Crystal; Symmetry; System; Method; Remark; Result; observed
LaPt4Zn; F-43m; Ag substituting for Pt, 1 in 16; TM; doubtful: it includes the strain energy of another functional's geometry; substitution energy 1.06 eV; -
CoPtAl2; No. 123; -; PET-OMat-S (machine-learned potential); -; "VRH shear modulus G 81.15 GPa; Hill-averaged Young's modulus 211.3 GPa; polycrystalline Poisson's ratio ν (Hill average) 0.302; polycrystalline longitudinal sound velocity 5.444 km/s; transverse sound velocity v_t of the polycrystalline aggregate 2.899 km/s; Debye temperature Θ_D from the average sound velocity 407.6 K"; -
Na2CN2 (sodium cyanamide); No. 12; (0 1 0) slab, 4.9 Å thick; DFT (LDA); -; electron affinity 2.01 eV; -
RuB2 (ruthenium diboride); No. 59; Be_Ru defect, 1 in every 8 substituted; DFT-PBEsol; -; D(E) averaged from about 0.4 eV below to about 0.4 eV above E_F 0.246 states/eV per atom; -
CoPdNi2; P3m1; (11-20) surface, 3.9 Å film; MACE-MPA-0 (machine-learned potential); -; E_surf 1.91 J m-2; -
TiMo5IrAg; No. 25; neutral V_Ag defect, 32-atom supercell, elemental reference states; hybrid DFT (HSE06); doubtful: it includes the strain energy of another functional's geometry; E_f 1.56 eV; -
MgV2O5; Cmcm; -; DFT-PBEsol; doubtful; directional harmonic mean hole mass ⟨1/m_h*⟩⁻¹ 4.799 m₀; -
PtNi3Si4; P21/m; (010) surface, 8.5 Å film; MVS; -; D(E) averaged from about 0.2 eV below to about 0.2 eV above E_F 0.303 states/eV per atom; -
Nb3Pd; No. 65; (0 1 0) slab, 8.7 Å thick; r2SCAN+SOC; -; vacuum work function 4.33 eV; -
Ti8C2N; No. 12; -; MACE-MPA-0 (machine-learned potential); -; average volume per atom 13.7 Å³ per atom; -
BaYB12; No. 225; La_Ba defect, 1 in every 4 substituted; hybrid DFT (HSE06); -; substitution energy -0.89 eV; -
Ba4Zn2In; No. 166; (11-20) slab, 8.6 Å thick; hybrid DFT (HSE06); doubtful: it includes the strain energy of another functional's geometry; E_surf 0.40 J m-2; -
RbNa2Au3Bi2; R-3m; neutral Na vacancy, 32-atom cell, from the pure elements; PBEsol+D3(BJ); doubtful: it includes the strain energy of another functional's geometry; E_f 1.52 eV; -
MgCu2Se2; No. 166; (10-11) slab, 10.0 Å thick; MVS; -; ionization potential 5.15 eV; -
InGa4AlP6; No. 5; -; HISS; -; "calculated largest gap near E_F 2.533 eV; calculated ε(lowest unoccupied) − ε(highest occupied) 2.533 eV"; -
SiSSe; No. 14; -; HSE06+D3; -; "a-axis lattice constant 6.787 Å; b 7.826 Å; c-axis lattice parameter 6.188 Å; density 2.944 g/cm^3; mean nearest-neighbor separation 2.175 Å; β (conventional cell) 107.2 degrees"; SiSSe (phase not stated): density = 2.63 g/cm³ (orthorhombic, shock-synthesised)
K2LiGaF6; No. 225; Ge_Ga defect, 1 in every 4 substituted; DFT (r2SCAN); -; "net spin magnetisation per cell 1 μ_B; largest local magnetic moment (spin contribution) 0.315 μ_B"; -
Hf2Cu2Ga; No. 127; neutral Cu_i defect, 30-atom simulation cell; BEEF-vdW; -; D(E) averaged from about 0.4 eV below to about 0.4 eV above E_F 0.634 states/eV per atom; -
LaFeIn5; No. 123; -; PBEsol+DMFT; not the ground state; "largest screened d-shell local moment in the paramagnetic phase 1.234 μ_B; largest instantaneous d-shell moment m_inst 2.069 μ_B"; -
Ag3In; No. 12; Ga_In defect, 1 in every 8 substituted; PET-OMat-S (machine-learned potential); -; substitution energy 0.18 eV; -
Sr2Ni2S5O; No. 38; -; DFT-PBEsol; -; "D(E) averaged from about 0.4 eV below to about 0.4 eV above E_F 0.503 states/eV per atom; frequency of the highest optical mode at Γ in the computed cell 517.1 cm^-1"; -
Fe4Pt2Pd3; C2/m; (100) surface, 12.0 Å film; DFT (r2SCAN); -; "D(E) averaged from about 0.2 eV below to about 0.2 eV above E_F 0.748 states/eV per atom; largest local magnetic moment (spin contribution) 3.400 μ_B"; -
Sr2BiNbO6; No. 146; neutral O_i defect, 30-atom supercell, elemental reference states; DFT (r2SCAN); -; E_f 0.33 eV; -
BaSr; -; (001)-oriented film, thickness ≈ 10 Å, Eu substituted for the outermost Sr; DFT-PBEsol; -; "D(E) averaged from about 0.2 eV below to about 0.2 eV above E_F 1.571 states/eV per atom; spin polarization around the Fermi energy 11.46 %; largest local magnetic moment (spin contribution) 7.131 μ_B"; -
MgTi5; No. 187; (11-20) slab, 7.3 Å thick; HISS; doubtful: it includes the strain energy of another functional's geometry; E_surf 1.82 J m-2; -
SnPt3S2Se6; -; nanosheet; DFT (r2SCAN); doubtful; ionization potential 5.91 eV; -
Zr3Pt2PdZn3; No. 189; -; MACE-MPA-0 (machine-learned potential); -; "VRH shear modulus G 37.56 GPa; Hill-averaged Young's modulus 102.5 GPa; C11 172.8 GPa; C12 96.67 GPa; C13 111.9 GPa; C33 148.5 GPa"; -
Y4TaN5; No. 79; O_N defect (6-fold site), 1 in every 20 substituted; hybrid DFT (HSE06); -; substitution energy -2.13 eV; -
Cd2Hg4S3Se3; Cm; -; PET-MAD-S 1.6 (machine-learned potential); -; heat of formation -0.42 eV per atom; -
InSb2O4Br; P4/mmm; -; HSE12; -; calculated energy gap 2.03 eV; -
Fe2Co3Ga; No. 10; -; OFR2; -; net magnetization 1.65 μ_B/atom; -
Ti2Pt2S3Se5; No. 6; -; mBEEF; -; D(E) averaged from about 0.4 eV below to about 0.4 eV above E_F 0.184 states/eV per atom; -